DFT (r2SCAN) predicts that Sc$_{2}$ZrOs$_{2}$Cd (space group P4/mmm, No. 123) (face: (1 1 0)) has a γ_(110) for the most stable termination of 1.42 J/m². DFT (r2SCAN) predicts that Zr$_{4}$MoZn$_{3}$ (space group P4/mmm, No. 123) (face: (1 1 0)) has a γ_(110) for the most stable termination of 1.77 J/m² and a work function of the most stable (110) termination of 4.08 eV. DFT (r2SCAN) predicts that Ta$_{3}$Se$_{4}$ (space group P6$_{3}$/m, No. 176) (face: (1 1 0)) has a γ_(110) for the most stable termination of 0.18 J/m² and a work function of the most stable (110) termination of 4.78 eV.